Computed values

PBEsol + Boltzmann transport with a constant relaxation time gives Al3Zr2 (space group Fdd2) (r2SCAN cell and atomic positions, with b > a > c) (remark: the same calculation in r2SCAN missed its lab check on Hall coefficients for a constant mean free path; so anisotropic that a polycrystal's value can lie far from the mean) an ordinary R_H at 295 K (H ∥ a, low-field limit, negative if electron-like) of 3.83 ×10⁻¹⁰ m³/C, an ordinary low-field Hall coefficient R_H for B ∥ b at 295 K (negative for electrons) of 3.14 ×10⁻¹⁰ m³/C, an ordinary weak-field Hall coefficient at 295 K with the field along the c axis (negative for electron-like carriers) of 5.48 ×10⁻¹⁰ m³/C and an ordinary Hall coefficient R_0 in the weak-field limit at 295 K, averaged over directions (negative for electron-like carriers) of 4.15 ×10⁻¹⁰ m³/C.
HSE06 + Boltzmann transport with a constant relaxation time predicts that RhSn4 (space group I4_1/acd) (DFT-r2SCAN optimised crystal structure) (remark: the same calculation in r2SCAN missed its lab check on Hall coefficients for a constant mean free path; a component's sign depends on the scattering that is assumed) has an ordinary R_H at 295 K (H ∥ a, low-field limit, negative if electron-like) of 5.58 ×10⁻¹⁰ m³/C, an ordinary weak-field Hall coefficient at 295 K with the field along the c axis (negative for electron-like carriers) of 2.40 ×10⁻¹⁰ m³/C and an ordinary Hall coefficient R_0 in the weak-field limit at 295 K, averaged over directions (negative for electron-like carriers) of 4.53 ×10⁻¹⁰ m³/C.
r2SCAN + Boltzmann transport with a constant mean free path predicts that MoZn7 (space group Fm-3m) (DFT-r2SCAN optimised crystal structure) (remark: this method missed its lab check) has an ordinary R_H at 295 K (low-field limit, negative if electron-like) of -2.62 ×10⁻¹⁰ m³/C.
r2SCAN + SOC + Boltzmann transport with a constant mean free path predicts that PtSiZr (space group Pnma) (relaxed using the r2SCAN functional, b the shortest axis and c the longest) (remark: the same calculation in r2SCAN missed its lab check; its Fermi surface is small, so slight doping could change this greatly; the mean Hall coefficient's sign depends on the scattering that is assumed) has an ordinary R_H at 295 K (H ∥ a, low-field limit, negative if electron-like) of -168 ×10⁻¹⁰ m³/C, an ordinary low-field Hall coefficient R_H for B ∥ b at 295 K (negative for electrons) of 65.0 ×10⁻¹⁰ m³/C, an ordinary weak-field Hall coefficient at 295 K with the field along the c axis (negative for electron-like carriers) of 88.8 ×10⁻¹⁰ m³/C and an ordinary Hall coefficient R_0 in the weak-field limit at 295 K, averaged over directions (negative for electron-like carriers) of -4.58 ×10⁻¹⁰ m³/C.
LAK + Boltzmann transport with a constant mean free path gives CaSiZn (space group P6_3/mmc) (DFT-r2SCAN optimised crystal structure) (remark: the same calculation in r2SCAN missed its lab check; the mean Hall coefficient's sign depends on the scattering that is assumed) an ordinary R_H at 295 K (H ∥ a, low-field limit, negative if electron-like) of -105 ×10⁻¹⁰ m³/C, an ordinary weak-field Hall coefficient at 295 K with the field along the c axis (negative for electron-like carriers) of 75.9 ×10⁻¹⁰ m³/C and an ordinary Hall coefficient R_0 in the weak-field limit at 295 K, averaged over directions (negative for electron-like carriers) of -44.6 ×10⁻¹⁰ m³/C.
PBEsol + Boltzmann transport with a constant relaxation time gives NbRhSi (space group Pnma) (relaxed using the r2SCAN functional, b the shortest axis and c the longest) (remark: the same calculation in r2SCAN missed its lab check on Hall coefficients for a constant mean free path; the mean Hall coefficient's sign depends on the scattering that is assumed) an ordinary R_H at 295 K (H ∥ a, low-field limit, negative if electron-like) of -1.88 ×10⁻¹⁰ m³/C, an ordinary low-field Hall coefficient R_H for B ∥ b at 295 K (negative for electrons) of 2.39 ×10⁻¹⁰ m³/C, an ordinary weak-field Hall coefficient at 295 K with the field along the c axis (negative for electron-like carriers) of -17.7 ×10⁻¹⁰ m³/C and an ordinary Hall coefficient R_0 in the weak-field limit at 295 K, averaged over directions (negative for electron-like carriers) of -5.73 ×10⁻¹⁰ m³/C.
r2SCAN + Boltzmann transport with a constant relaxation time gives Rb3Au7 (space group Cmmm) (r2SCAN structure, axes a < c < b) (remark: this method missed its lab check on Hall coefficients for a constant mean free path; a component's sign depends on the scattering that is assumed; so anisotropic that a polycrystal's value can lie far from the mean) an ordinary R_H at 295 K (H ∥ a, low-field limit, negative if electron-like) of -1.30 ×10⁻¹⁰ m³/C, an ordinary low-field Hall coefficient R_H for B ∥ b at 295 K (negative for electrons) of 0.659 ×10⁻¹⁰ m³/C, an ordinary weak-field Hall coefficient at 295 K with the field along the c axis (negative for electron-like carriers) of 8.29 ×10⁻¹⁰ m³/C and an ordinary Hall coefficient R_0 in the weak-field limit at 295 K, averaged over directions (negative for electron-like carriers) of 2.55 ×10⁻¹⁰ m³/C.
HSE06 + Boltzmann transport with a constant mean free path predicts that AsCV2 MAX phase (DFT-r2SCAN optimised crystal structure) (remark: the same calculation in r2SCAN missed its lab check) has an ordinary R_H at 295 K (H ∥ a, low-field limit, negative if electron-like) of -0.557 ×10⁻¹⁰ m³/C, an ordinary weak-field Hall coefficient at 295 K with the field along the c axis (negative for electron-like carriers) of -2.89 ×10⁻¹⁰ m³/C and an ordinary Hall coefficient R_0 in the weak-field limit at 295 K, averaged over directions (negative for electron-like carriers) of -1.33 ×10⁻¹⁰ m³/C.
LAK + Boltzmann transport with a constant relaxation time gives FeSi-type RhSn (DFT-r2SCAN optimised crystal structure) (remark: the same calculation in r2SCAN missed its lab check on Hall coefficients for a constant mean free path; the mean Hall coefficient's sign depends on the scattering that is assumed) an ordinary R_H at 295 K (low-field limit, negative if electron-like) of 7.13 ×10⁻¹⁰ m³/C.
r2SCAN + Boltzmann transport with a constant relaxation time predicts that Ir2LaSi2 (space group I4/mmm) (DFT-r2SCAN optimised crystal structure) (remark: this method missed its lab check on Hall coefficients for a constant mean free path; so anisotropic that a polycrystal's value can lie far from the mean) has an ordinary R_H at 295 K (H ∥ a, low-field limit, negative if electron-like) of 4.86 ×10⁻¹⁰ m³/C, an ordinary weak-field Hall coefficient at 295 K with the field along the c axis (negative for electron-like carriers) of 3.55 ×10⁻¹⁰ m³/C and an ordinary Hall coefficient R_0 in the weak-field limit at 295 K, averaged over directions (negative for electron-like carriers) of 4.43 ×10⁻¹⁰ m³/C.
r2SCAN + Boltzmann transport with a constant mean free path predicts that Rh3Te2 (space group Cmcm) (r2SCAN structure, axes a < c < b) (remark: this method missed its lab check; the mean Hall coefficient's sign depends on the scattering that is assumed; the bands' parts of the mean Hall coefficient nearly cancel, so unequal scattering could change even its sign; so anisotropic that a polycrystal's value can lie far from the mean) has an ordinary R_H at 295 K (H ∥ a, low-field limit, negative if electron-like) of -4.30 ×10⁻¹⁰ m³/C, an ordinary low-field Hall coefficient R_H for B ∥ b at 295 K (negative for electrons) of 0.801 ×10⁻¹⁰ m³/C, an ordinary weak-field Hall coefficient at 295 K with the field along the c axis (negative for electron-like carriers) of 1.45 ×10⁻¹⁰ m³/C and an ordinary Hall coefficient R_0 in the weak-field limit at 295 K, averaged over directions (negative for electron-like carriers) of -0.682 ×10⁻¹⁰ m³/C.
r2SCAN + SOC + Boltzmann transport with a constant mean free path predicts that MoSi2-type PdTi2 (DFT-r2SCAN optimised crystal structure) (remark: the same calculation in r2SCAN missed its lab check) has an ordinary R_H at 295 K (H ∥ a, low-field limit, negative if electron-like) of 0.636 ×10⁻¹⁰ m³/C, an ordinary weak-field Hall coefficient at 295 K with the field along the c axis (negative for electron-like carriers) of -0.294 ×10⁻¹⁰ m³/C and an ordinary Hall coefficient R_0 in the weak-field limit at 295 K, averaged over directions (negative for electron-like carriers) of 0.326 ×10⁻¹⁰ m³/C.